First-principles data

When the (0 1 0) facet of Ag₃Al₅ (space group Cm) (thickness t = 7.3 Å) is calculated with HSE, the vacuum work function is 4.1 eV.

When a V_Sr⁰ center in SrCoGe₂ (space group R3̄m) (32 atoms per supercell) is calculated with PBEsol+DMFT, the long-time d-shell moment in the paramagnet (maximum over sites) is 0.355 Bohr magnetons and the largest instantaneous d-shell moment m_inst is 1.414 Bohr magnetons.

When Ag₄Hg₂SeSI₄ (space group Cm) is calculated with r²SCAN, the Debye temperature from elastic constants is 103.7 K.

When WPd4Au (space group Pmmm) is calculated with MS-PBEl (remark: doubtful: it includes the strain energy of another functional's geometry), the ΔE_f is -0.1 eV/atom.

We ran r²SCAN on KHS (space group R3m) and found that its V/N is 23 Å3/atom.

We ran PET-OMat-S (machine-learned potential) on a neutral V-on-Hf antisite (next to 12 Fe, 1 Hf and 3 V) in Hf3VFe8 (space group R3m) (36-atom cell, from the pure elements) and found that its E_f is 0.9 eV.

When a V_Te⁰ center in Cu₂GaAlTe₄ (space group I4̄2m) (32-atom host supercell, chemical potentials taken from the elemental phases) is calculated with r2SCAN+D4 (remark: doubtful), the E_f is 3.1 eV.

When the (0 0 1) facet of ZrTa₂C₃ (space group I4/mmm) (thickness t = 6.8 Å) is calculated with GGA-PBEsol, the vacuum work function is 3.6 eV.